formula  symmetry  functional  remark  configurational energy (Pmmn ordering taken as zero) [meV per atom]
orthorhombic ordered PtGe0.5Sn0.5  Amm2, #38  HSE12  doubtful: it includes the strain energy of another functional's geometry  35.53
RbKC2  Pmm2  PBEsol+D3  doubtful: it includes the strain energy of another functional's geometry  33.75
orthorhombic ordered MgS0.5Se0.5  Fmmm, #69  rVV10  doubtful: it includes the strain energy of another functional's geometry  0.106